Relaxed structures from a DFT study of interstitial C near the interface of nitrided SiO2 on the polar faces of 4H-SiC

They can include metastable forms and reference structures, such as a clean host or a free molecule. Learned potentials proposed many of the starting structures, and made any amorphous part.

A periodic cell (C167H6N26O124Si244, charge +2), relaxed in HSE06:
567
Lattice="10.6704 11.089 0 -11.524 11.089 0 -0.4669 -0.38 26.8402" pbc="T T T"
C -3.531 11.793 0.554
C 7.562 11.793 0.556
C -4.753 6.515 0.749
C 3.289 7.296 0.699
C 0.206 7.948 0.687
C -9.49 13.16 0.714
C 1.605 13.152 0.728
C 2.864 18.383 0.691
C -0.223 19.038 0.68
C -0.965 2.942 0.811
C -1.392 14.032 0.815
C -5.186 17.61 0.758
C 1.218 5.065 0.878
N -2.72 8.789 0.906
N 8.369 8.79 0.898
N -5.686 9.571 0.878
N 5.405 9.571 0.891
N -0.55 10.973 0.918
N 10.544 10.975 0.907
N -6.512 12.477 0.932
N 4.581 12.468 0.949
C 0.79 16.15 0.879
N -1.847 5.826 1.029
N -8.644 10.254 0.953
N 2.452 10.253 0.964
N -4.425 14.704 0.99
N 6.671 14.698 0.993
N -7.327 15.381 0.992
N 3.77 15.374 0.994
N -2.276 16.917 1.027
Si -6.06 7.854 1.267
Si 5.026 7.858 1.294
Si 1.993 8.553 1.34
Si -1.047 9.29 1.306
Si -3.987 10.012 1.26
Si 7.1 10.013 1.264
Si -9.946 11.426 1.345
Si -1.791 12.226 1.318
Si 9.301 12.229 1.313
Si 1.567 19.645 1.322
Si -1.485 20.381 1.285
Si 0.767 3.339 1.429
Si -2.319 4.138 1.443
Si 2.948 5.524 1.435
Si -3.047 7.079 1.411
Si -6.95 10.771 1.352
Si 4.139 10.761 1.379
Si 1.152 11.416 1.371
Si -4.835 12.998 1.354
Si 6.256 12.993 1.363
Si -7.761 13.688 1.365
Si 3.334 13.678 1.376
Si 0.341 14.421 1.435
Si -2.746 15.228 1.442
Si -5.679 15.873 1.446
Si 5.419 15.868 1.445
Si 2.524 16.606 1.427
Si -3.48 18.17 1.41
Si -0.158 6.254 1.476
Si -0.589 17.34 1.467
C -6.091 7.769 3.184
C 4.994 7.777 3.21
C 1.992 8.5 3.239
C -0.97 9.241 3.22
C -3.965 10.032 3.193
C 7.128 10.032 3.197
C -6.946 10.751 3.24
C -9.945 11.487 3.237
C -1.838 12.225 3.224
C 9.256 12.226 3.221
C -4.809 12.953 3.248
C 1.568 19.596 3.239
C -1.409 20.33 3.199
C 0.747 3.343 3.298
C -2.265 4.09 3.311
C 2.884 5.57 3.304
C -0.119 6.293 3.328
C -3.117 7.059 3.289
C 4.142 10.736 3.265
C 1.152 11.47 3.262
C 6.284 12.947 3.256
C -7.808 13.688 3.264
C 3.287 13.682 3.274
C 0.321 14.425 3.305
C -2.69 15.182 3.311
C -5.666 15.923 3.313
C 5.431 15.919 3.313
C 2.459 16.654 3.301
C -0.549 17.379 3.324
C -3.546 18.151 3.288
Si -7.35 9.019 3.8
Si -2.255 10.489 3.849
Si 8.832 10.492 3.845
Si 0.27 20.859 3.812
Si 0.295 1.62 3.877
Si 2.455 3.837 3.913
Si -0.55 4.568 3.924
Si -3.538 5.331 3.926
Si 4.584 6.068 3.91
Si 1.591 6.792 3.913
Si -1.406 7.542 3.909
Si -4.392 8.301 3.858
Si 6.696 8.302 3.865
Si 3.708 9.008 3.87
Si 0.723 9.741 3.878
Si -5.236 11.24 3.871
Si 5.847 11.232 3.885
Si -8.234 11.97 3.877
Si 2.859 11.959 3.899
Si -0.126 12.694 3.89
Si -3.112 13.445 3.891
Si 7.979 13.445 3.895
Si -6.094 14.185 3.898
Si 5.001 14.179 3.904
Si 2.028 14.916 3.916
Si -0.976 15.649 3.924
Si -3.967 16.422 3.925
Si 4.162 17.153 3.9
Si 1.161 17.863 3.881
Si -1.839 18.631 3.899
C -7.331 9.029 5.71
C 0.263 20.873 5.714
C 0.293 1.625 5.772
C 2.447 3.84 5.798
C -0.552 4.577 5.804
C -3.541 5.326 5.809
C 4.581 6.066 5.798
C 1.586 6.794 5.803
C -1.411 7.541 5.796
C -4.404 8.283 5.776
C 6.694 8.285 5.776
C 3.709 9.005 5.778
C 0.725 9.737 5.777
C -2.262 10.481 5.758
C 8.836 10.48 5.761
C -5.236 11.239 5.776
C 5.848 11.228 5.787
C -8.232 11.97 5.781
C 2.862 11.962 5.793
C -0.126 12.698 5.784
C -3.106 13.444 5.785
C 7.984 13.44 5.79
C -6.088 14.187 5.79
C 5.005 14.183 5.795
C 2.02 14.929 5.805
C -0.969 15.664 5.808
C -3.965 16.416 5.808
C 4.155 17.154 5.795
C 1.165 17.895 5.8
C -1.837 18.63 5.794
Si -9.072 8.58 6.068
Si 0.733 3.352 6.401
Si -2.264 4.085 6.405
Si 2.876 5.57 6.413
Si -0.129 6.31 6.408
Si -3.115 7.05 6.415
Si -6.096 7.775 6.405
Si 4.991 7.786 6.418
Si 2.006 8.515 6.423
Si -0.979 9.259 6.411
Si -3.965 10.001 6.404
Si 7.123 10 6.404
Si 4.139 10.727 6.413
Si -6.934 10.76 6.382
Si -9.948 11.498 6.369
Si 1.154 11.457 6.399
Si -1.833 12.198 6.393
Si 9.261 12.202 6.392
Si 6.28 12.947 6.418
Si -4.808 12.96 6.409
Si -7.793 13.705 6.404
Si 3.302 13.683 6.41
Si 0.309 14.42 6.41
Si -2.691 15.174 6.402
Si -5.672 15.918 6.42
Si 5.43 15.907 6.421
Si 2.462 16.648 6.407
Si -0.567 17.397 6.401
Si -3.553 18.14 6.417
Si -1.417 20.343 6.399
C -8.969 8.986 7.92
C -1.405 1.099 8.274
C 0.726 3.36 8.285
C -2.271 4.088 8.279
C -5.249 4.815 8.315
C 2.876 5.568 8.293
C -0.137 6.316 8.285
C -3.115 7.045 8.31
C -6.121 7.772 8.317
C 4.991 7.777 8.31
C 2.003 8.511 8.321
C -0.981 9.26 8.305
C -3.977 9.989 8.302
C 7.123 9.997 8.3
C 4.139 10.718 8.31
C -6.91 10.768 8.296
C 1.155 11.446 8.28
C -9.966 11.515 8.263
C -1.836 12.185 8.273
C 6.28 12.948 8.309
C -4.803 12.96 8.301
C -7.789 13.704 8.287
C 3.308 13.664 8.29
C 0.306 14.411 8.295
C -2.705 15.159 8.276
C -5.675 15.912 8.31
C 2.457 16.583 8.297
C -0.596 17.342 8.289
C -3.546 18.131 8.316
C -1.395 20.338 8.314
C 1.453 19.113 8.689
Si 2.025 2.141 8.885
Si -1.007 2.84 8.865
Si -3.96 3.585 8.939
Si 4.144 4.342 8.948
Si 1.161 5.114 8.889
Si -1.825 5.803 8.934
Si 6.263 6.547 8.946
Si -2.682 8.772 8.941
Si 8.383 8.775 8.945
Si 5.414 9.491 8.948
Si -0.543 10.978 8.936
Si -3.535 11.715 8.935
Si 7.558 11.718 8.937
Si 4.575 12.436 8.942
Si -6.495 12.502 8.94
Si 1.607 13.15 8.891
Si -1.436 13.912 8.869
Si -4.396 14.683 8.938
Si 0.727 16.145 8.909
Si -2.301 16.852 8.94
Si -4.8 6.533 8.951
Si 3.285 7.282 8.957
Si 0.29 8.025 8.952
Si -5.669 9.495 8.964
Si 2.428 10.23 8.956
Si -8.598 10.525 8.995
Si -11.648 10.99 8.953
Si 3.738 15.353 8.958
Si 3.026 18.138 9.099
Si -0.391 18.984 9.094
C -1.013 2.833 10.711
C 1.165 5.11 10.747
C -9.478 13.157 10.742
C -1.441 13.919 10.716
C -3.958 3.594 10.83
C -1.824 5.798 10.832
C -4.819 6.54 10.845
C -2.684 8.777 10.832
C 8.408 8.778 10.836
C 5.411 9.48 10.846
C -8.675 10.23 10.845
C -11.634 10.988 10.849
C -0.537 10.989 10.838
C -3.538 11.719 10.829
C 7.561 11.72 10.831
C 4.566 12.447 10.834
C -6.532 12.456 10.83
C 1.618 13.15 10.75
C -4.389 14.683 10.829
C 0.738 16.195 10.766
C -2.26 16.879 10.84
C -5.251 17.631 10.839
C -7.791 7.236 10.935
C 3.278 7.269 10.86
C 0.277 8.016 10.858
C -5.686 9.477 10.856
C 2.422 10.226 10.864
C -7.378 15.418 10.854
C 3.721 15.403 10.864
C -0.19 19.089 10.932
Si 0.727 3.342 11.144
Si 0.302 14.408 11.155
Si -1.396 1.149 11.443
Si -2.231 4.063 11.44
Si -3.098 7.046 11.441
Si -1.815 12.226 11.439
Si -4.821 12.961 11.445
Si 6.27 12.959 11.444
Si -2.665 15.139 11.448
Si -3.543 18.132 11.444
Si -5.228 4.812 11.49
Si 2.843 5.542 11.492
Si -0.12 6.277 11.492
Si -6.079 7.749 11.541
Si 4.981 7.749 11.496
Si -9.118 8.486 11.498
Si 1.983 8.492 11.487
Si -0.978 9.278 11.478
Si -3.971 9.999 11.461
Si 7.108 10.002 11.461
Si -6.943 10.73 11.474
Si 4.136 10.72 11.465
Si -9.946 11.496 11.519
Si 1.161 11.476 11.507
Si -7.82 13.696 11.465
Si 3.277 13.672 11.472
Si -5.661 15.91 11.482
Si 2.415 16.586 11.54
Si -0.566 17.326 11.54
Si -1.438 20.385 11.518
C 0.733 3.326 12.864
C 0.304 14.414 12.877
C -1.373 1.171 13.336
C -3.098 7.058 13.301
C -3.99 10.008 13.341
C 7.104 10.009 13.342
C -1.8 12.256 13.333
C -4.844 12.972 13.308
C 6.254 12.973 13.309
C -3.528 18.146 13.302
C -2.194 4.048 13.353
C -5.192 4.829 13.398
C 2.822 5.5 13.424
C -0.129 6.249 13.439
C -6.122 7.721 13.442
C 4.966 7.718 13.412
C -9.133 8.485 13.367
C 1.965 8.48 13.367
C -0.987 9.31 13.383
C -6.964 10.711 13.351
C 4.134 10.708 13.351
C -7.838 13.702 13.366
C 3.258 13.695 13.374
C -2.624 15.132 13.36
C -5.619 15.919 13.391
C -1.423 20.407 13.405
C -9.933 11.505 13.488
C 1.162 11.5 13.489
C 2.395 16.577 13.455
C -0.562 17.328 13.468
Si 0.353 1.844 13.893
Si -2.696 2.359 13.927
Si 2.208 3.737 13.882
Si -0.374 4.383 13.895
Si -3.429 5.331 13.927
Si -7.415 8.984 13.938
Si 3.679 8.978 13.927
Si -2.295 10.551 13.948
Si -5.268 11.252 13.949
Si 5.821 11.251 13.95
Si -0.072 12.917 13.893
Si -3.121 13.44 13.928
Si 1.779 14.807 13.903
Si -0.806 15.454 13.918
Si -3.862 16.417 13.927
Si -1.417 7.581 13.96
Si -4.386 8.266 13.986
Si 6.692 8.263 13.971
Si 8.789 10.561 13.958
Si -8.19 11.983 14.006
Si 2.905 11.97 14.008
Si -6.104 14.217 13.993
Si 4.992 14.212 13.998
Si -1.857 18.671 13.972
Si -6.541 5.954 14.076
Si 4.549 5.959 14.056
Si 1.565 6.731 14.085
Si -10.386 9.746 14.077
Si 0.717 9.737 14.068
Si 1.136 17.816 14.102
C 0.734 3.297 15.178
C 0.3 14.367 15.191
O -3.131 5.456 15.533
H -4.365 8.267 15.464
H 6.708 8.258 15.45
O 3.483 8.938 15.546
O -3.56 16.543 15.534
O -2.715 2.195 15.561
O -7.629 8.951 15.552
O -2.554 10.738 15.576
O 8.538 10.748 15.584
O -7.884 12.062 15.623
O 3.207 12.057 15.627
O -3.138 13.275 15.562
O 4.548 5.671 15.691
N -1.59 7.779 15.667
N -5.228 11.503 15.684
N 5.866 11.507 15.686
N -6.152 14.195 15.748
O 4.127 16.761 15.707
N -2.027 18.87 15.676
N 0.738 9.423 15.806
N 4.941 14.193 15.754
N 0.3 20.519 15.812
N 1.634 6.793 15.857
N 1.206 17.894 15.868
Si -3.606 11.842 16.195
Si 7.483 11.854 16.197
H 0.719 3.268 16.265
Si -8.977 8.449 16.302
Si 2.131 8.435 16.287
Si -6.469 12.56 16.293
Si 4.62 12.555 16.296
H 0.283 14.333 16.279
Si -2.099 6.321 16.432
Si -2.535 17.409 16.438
O -0.728 5.445 16.684
Si -0.614 8.777 16.696
Si -6.511 15.587 16.738
Si 4.592 15.581 16.748
O -1.159 16.539 16.69
Si -1.055 19.87 16.703
Si 0.616 6.256 17.178
Si 0.182 17.352 17.186
O -4.961 5.173 17.711
O -2.865 6.766 17.75
O 0.032 7.682 17.714
O -5.398 16.269 17.706
O -0.398 18.779 17.718
O 2.586 8.428 17.811
O -8.523 8.459 17.823
O -1.304 9.704 17.821
O -3.618 11.954 17.77
O 7.474 11.971 17.771
O -7.599 15.019 17.836
O 3.502 15.02 17.846
O -3.301 17.856 17.754
O -1.753 20.789 17.829
O -6.622 12.61 17.904
O 4.468 12.605 17.908
Si -4.209 6.346 18.528
Si -4.647 17.436 18.532
O 1.159 5.658 18.603
O 0.73 16.752 18.607
O -5.124 7.671 18.693
O 5.963 7.671 18.703
O 0.302 0.648 18.814
O -0.161 11.761 18.841
Si -7.524 13.678 18.758
Si 3.565 13.673 18.762
O -9.003 13.078 18.968
O 2.08 13.079 18.955
Si -1.083 10.476 19.221
Si -1.504 21.573 19.218
Si 2.462 8.861 19.347
O -5.08 10.335 19.31
O 6.041 10.334 19.314
Si -3.907 11.459 19.272
Si 7.195 11.475 19.275
Si -8.628 8.86 19.371
O -9.008 10.428 19.416
O 2.055 10.424 19.354
Si -9.796 11.834 19.58
Si 1.288 11.834 19.567
Si -5.558 8.832 19.738
Si 5.533 8.841 19.741
O -2.534 10.809 19.769
O 8.585 10.864 19.775
O -3.647 5.806 19.932
O -4.078 16.891 19.932
Si 0.686 6.378 20.023
O -7.146 8.753 19.984
O 3.942 8.791 19.972
Si 0.257 17.465 20.03
O -0.949 6.204 20.119
O 1.428 7.84 20.076
O -4.102 12.803 20.139
O 6.977 12.817 20.14
O -1.377 17.294 20.121
O 1 18.927 20.086
O -6.894 13.884 20.22
O 4.186 13.871 20.228
O -0.375 9.827 20.564
O -0.804 20.919 20.563
Si -2.713 16.592 20.749
Si -2.284 5.507 20.751
O -2.592 14.965 20.847
O -2.171 3.88 20.857
O -4.869 8.462 21.141
O 6.201 8.461 21.152
O -10.123 11.978 21.172
O 1.004 11.958 21.169
Si -3.183 2.704 21.337
Si -3.6 13.787 21.333
O 1.197 5.672 21.393
O 0.77 16.752 21.394
Si -6.388 13.703 21.74
Si 4.701 13.696 21.746
Si -10.893 10.695 21.831
Si 0.215 10.689 21.83
O -4.969 14.469 21.888
O 6.117 14.471 21.893
O -2.52 6.114 22.221
O -3.477 10.42 22.164
O 7.612 10.414 22.154
O -6.082 12.166 22.169
O 5.016 12.161 22.175
O -2.949 17.192 22.221
O -2.459 1.833 22.498
Si -4.475 9.208 22.5
Si 6.613 9.206 22.505
O -2.876 12.925 22.5
O -0.573 0.057 22.781
O -9.834 9.935 22.796
O 1.262 9.923 22.803
O -0.988 11.157 22.774
O -7.523 14.216 22.751
O 3.567 14.206 22.76
Si 1.299 5.783 22.995
Si -2.544 11.422 23.002
Si 8.54 11.418 22.998
Si 0.875 16.865 22.996
O -5.761 9.815 23.258
O 5.341 9.818 23.28
O -3.746 8.154 23.435
O 7.353 8.15 23.43
O 1.844 4.371 23.526
Si -3.359 6.603 23.486
O 2.346 6.919 23.458
Si -6.23 11.326 23.541
O 1.415 15.455 23.535
Si -3.787 17.688 23.486
O 1.927 18.001 23.452
Si 4.862 11.327 23.55
O -4.697 5.71 23.676
O -0.086 6.115 23.75
O -5.122 16.795 23.682
O -0.509 17.205 23.748
O -7.787 11.302 23.886
O 3.303 11.302 23.886
Si 3.194 3.67 24.026
Si 2.765 14.752 24.036
Si -9.058 10.365 24.156
Si 2.036 10.361 24.162
O -2.891 11.109 24.571
O 8.184 11.105 24.565
O -6.511 7.319 24.716
O 4.585 7.323 24.699
O 4.198 4.689 24.779
Si -5.799 5.864 24.831
Si 5.294 5.87 24.832
O -2.454 6.534 24.804
Si -8.107 7.525 24.791
Si 2.99 7.528 24.796
O -5.374 11.953 24.788
O 5.709 11.965 24.798
O 3.772 15.776 24.781
O -2.879 17.622 24.802
O -8.544 9.054 24.926
O 2.555 9.056 24.936
Si -0.968 6.052 25.1
O -10.004 11.233 25.132
O 1.089 11.23 25.136
O -8.871 13.638 25.063
O 2.226 13.636 25.078
Si -1.394 17.138 25.096
O -0.047 2.172 25.222
O -0.471 13.26 25.23
O -2.82 2.366 25.366
O -3.245 13.457 25.367
O -1.116 4.476 25.489
Si -3.913 11.956 25.511
Si 7.175 11.958 25.513
O -1.54 15.564 25.489
Si 1.433 1.668 25.672
Si 1.007 12.749 25.685
Si -1.359 2.916 25.83
Si -1.783 14.004 25.833
O 2.54 6.718 26.14
O -0.297 7.142 26.139
O 2.1 17.808 26.134
O -0.722 18.229 26.135
O -4.975 5.857 26.217
O -5.414 16.962 26.223
H 0.791 4.694 26.629
H 0.36 15.772 26.63
